Task: estimate the r²SCAN result for tetragonal AgAlGeO4 in #82.
Answer: calculated band gap Eg 2.17 eV